Simulation summary

formula	symmetry	system	method	result	observed
niobium(IV) selenide	-	two-dimensional crystal	PBE	density of states N(E) averaged over approximately EF ± 0.2 eV 0.901 states/eV per atom	-
Cd6SSe2Te3	Cm	-2.25% biaxial strain in the (001) plane, other dimensions held	PBE	average nearest-neighbor distance 2.661 Å; d_min(S–first shell) 2.556 Å; largest S–ligand distance in the first coordination shell 2.603 Å	-
In6N5As	Cm	-	LAK	density of states N(E) averaged over approximately EF ± 0.4 eV 0.054 states/eV per atom	-
VSnS2Se2	P3m1	+0.75% biaxial strain in the (0001) plane	PBE+D3(BJ)	strain perpendicular to the (0001) plane -0.532 %	-
fluorite calcium difluoride	-	uniaxial strain ∥ [001]: +0.5%	PBE	lowest zone-centre optic mode frequency (negative when imaginary) 231.8 cm⁻¹	-
GeO8SiTi2	Imm2, no. 44	-2% isotropic strain within the (001) plane	PET-OMat-S (machine-learned potential)	volume 9.5 Å³ per atom	-
HO3Ta	R3c, no. 161	-	PBE	average electron effective mass 0.55 mₑ	-
zirconium(IV) silicate	P2_12_12, no. 18	using the GeSiO4 cell parameters	r2SCAN+rVV10	computed energy gap 3.76 eV	unstrained ZrSiO4 (phase not stated): band gap = 6.5 eV
NaGeNO	Pca21	+1.5% shear strain between [001] and [010]	PET-MAD-S 1.6 (machine-learned potential)	E_strain 0.395 meV atom⁻¹; τ_shear 0.649 GPa	-
SSe3TeZn5	Imm2, no. 44	+3% isotropic strain within the (001) plane	LDA	volume 23.0 Å³ per atom	-
Rb3NiF6	P-1	-	PBE+U	enthalpy of formation -2.64 eV/atom	-
As2Ga4PSb	Cm, no. 8	-	PBEsol	volume 23.4 Å³ per atom	-
Ca3SrS	Pm-3m	-	PET-OMAD-S (machine-learned potential)	enthalpy of formation -0.74 eV/atom	-
magnesium zinc oxide (Mg2Zn3O5)	R-3m, no. 166	uniaxial strain ∥ [11-20]: +1%	PET-OMAD-S (machine-learned potential)	volume 9.6 Å³ per atom	-
Ba2ZrTiO6	P4/mmm	+2% uniaxial strain along [001]	PBEsol	E_strain 4.392 meV atom⁻¹; σ_uniaxial (tensile > 0) 5.093 GPa	-
GeNi2Si	P2_1/m, no. 11	under 2.5 GPa pressure	PBEsol	volume 12.3 Å³ per atom	-